a fit to the RPA's screening (on r²SCAN's bands) predicts that chalcopyrite CdSiAs2 has an inverse screening length μ of 1.20 Å⁻¹.
a fit to the RPA's screening (on r²SCAN's bands) gives the beryllium zinc tin arsenide BeZnSn2As4 [I-4] an inverse screening length μ of 1.19 Å⁻¹.
a fit to the RPA's screening (on r²SCAN's bands) predicts that the calcium aluminum oxide CaAl2O4 [C2] has an inverse screening length μ of 1.37 Å⁻¹.
a fit to the RPA's screening (on r²SCAN's bands) gives high-temperature hexagonal BaAl2O4 an inverse screening length μ of 1.35 Å⁻¹.
a fit to the RPA's screening (on r²SCAN's bands) gives As4 Cd1 Si2 Zn1 [I-4] an inverse screening length μ of 1.21 Å⁻¹.
a fit to the RPA's screening (on r²SCAN's bands) predicts that α-RbN3 [I4/mcm] has an inverse screening length μ of 1.33 Å⁻¹.
a fit to the RPA's screening (on r²SCAN's bands) predicts that Mg3HgTe4 [P-43m] has an inverse screening length μ of 1.09 Å⁻¹.
a fit to the RPA's screening (on r²SCAN's bands) gives chalcopyrite ZnGeP2 an inverse screening length μ of 1.25 Å⁻¹.